First-principles data

Formula  System  Functional  Remark  C_Q (e²qQ/h) of ⁶⁷Zn [MHz]
low-density amorphous InGaZnO4 (5.24 g/cm³)  Zn atom (bonded to 4 O; 3.73 Å from the defect) at interstitial H (charge -1; as a hydroxyl; nearest metals Ga at 2.4 Å, Zn at 2.8 Å, In at 2.9 Å, Ga at 3.0 Å and Ga at 3.2 Å)  LAK on r2SCAN geometries  such values missed their lab check; a learned potential made the glass; it may ionize in a larger cell; metals trap two of the electrons, and in HSE06 such forms are almost never as stable as charge +1; includes a lasting rearrangement of the glass  21.6